Computed values

sapphire (aluminum(III) oxide), missing Al atom (v_Al), total magnetic moment 3 μB for q = 0 and 2 μB for q = -1 by HSE06 hybrid DFT (remark: the spin is unsure; the carrier changes its orbital on the way; such barriers missed their lab check, and real ones can be far lower) -> Marcus activation energy for hole capture by the defect in charge state -1 0.04 eV